Ga$_2$Pd$_2$La in P4/nmm, crystal structure from r2SCAN by PBEsol + Boltzmann transport with a constant mean free path (remark: not checked against measurements; a lower, magnetic state may exist) → transverse orbital magnetoresistance Δρ/ρ at Bλ = 100 T nm (averaged over three axes) 3.2 %, transverse orbital magnetoresistance Δρ/ρ at Bλ = 1000 T nm (averaged over three axes) 74 %, orbital magnetoresistance with field parallel to current (average of three axes, B times mean free path = 100 T nm) 1.4 %, orbital magnetoresistance with field parallel to current (average of three axes, B times mean free path = 1000 T nm) 23 %